formula, system, theory, remark, energy of the solute at its most stable segregation site minus that at an interstitial site in bulk RuAl [eV]
interstitial B at the Σ7 (321)[-111] symmetric tilt grain boundary in CsCl-type RuAl, one solute atom per 1.00 nm², PBEsol, not checked against measurements, -1.49